Simulation summary

V3MoW2Si3 in I4mm; PET-MAD-S 1.6 (machine-learned potential); elastic constant C44 83.66 GPa; Poisson's ratio (Hill average) 0.285; longitudinal speed of sound in a polycrystal 5.975 km/s; transverse speed of sound in a polycrystal 3.276 km/s; elastic Debye temperature 452.6 K